{"compound": "Sn3GeC4", "space_group": "Pm", "method": "PBE", "formation energy from the elements [eV/atom]": 0.8}
{"compound": "copper mercury iodide", "space_group": "P-42m", "method": "PET-OMat-S (machine-learned potential)", "formation energy from the elements [eV/atom]": -0.3}